r2SCAN gives the 99Ru Mössbauer spectrum of Y2NbRu5Si2 (space group P4/mbm) a mean IS (vs. metallic Ru) of -0.26 mm/s.
r2SCAN predicts that the Mössbauer hyperfine parameters of 99Ru in Ti₅Ru₆Ga (space group Immm) has a mean IS (vs. metallic Ru) of -0.09 mm/s.
r2SCAN predicts that the 99Ru Mössbauer spectrum of La3Ru2Ga2 (space group P21/m) has a mean IS (vs. metallic Ru) of -0.15 mm/s.
r2SCAN predicts that the Mössbauer hyperfine parameters of 99Ru in V₃Ru₄Ge (space group Pmmm) has a mean IS (vs. metallic Ru) of -0.15 mm/s.
r2SCAN gives the Mössbauer hyperfine parameters of 99Ru in ScRu₆Ga₅ (space group Cmmm) a mean IS (vs. metallic Ru) of -0.53 mm/s.
r2SCAN predicts that the Mössbauer hyperfine parameters of 99Ru in Tm₂Ru₃Ge₅ (space group Ibam) has a mean IS (vs. metallic Ru) of -0.43 mm/s.
r2SCAN predicts that the 99Ru Mössbauer spectrum of Sc2ZrRu3Si3 (space group Amm2) has a mean IS (vs. metallic Ru) of -0.26 mm/s.
r2SCAN predicts that the Mössbauer hyperfine parameters of 99Ru in MnRu₆Si₅ (space group Cmmm) has a mean IS (vs. metallic Ru) of -0.42 mm/s.
r2SCAN predicts that the Mössbauer hyperfine parameters of 99Ru in Ti₄Ru₇Ge₆ (space group Im-3m) has a mean IS (vs. metallic Ru) of -0.26 mm/s.
r2SCAN predicts that the 99Ru Mössbauer spectrum of ScTi5Ru6 (space group Immm) has a mean IS (vs. metallic Ru) of 0.01 mm/s.
r2SCAN predicts that the Mössbauer hyperfine parameters of 99Ru in Sc₃MnRu₄ (space group P4/mmm) has a mean IS (vs. metallic Ru) of -0.12 mm/s.
r2SCAN predicts that the Mössbauer hyperfine parameters of 99Ru in Zr₂Ru₅InB₂ (space group P4/mbm) has a mean IS (vs. metallic Ru) of -0.28 mm/s.